First-principles data

Within RPBE ΔSCF on r2SCAN+rVV10 geometries, a Cl atom (in Cl4Mo; bonded to Mo, and to Cu of the surface; one of 2 alike) of the adsorbed product of the step MoCl5 → MoCl4* + Cl* on bare Cu(110) slab (coverage 0.93 per nm²) (remark: not checked against measurements; the product may have lower forms) is found to have a Cl 2p3/2 BE shift (after adding the work function of the surface without adsorbates, reference: Cl attached to H in HCl vapor) of -4.56 eV.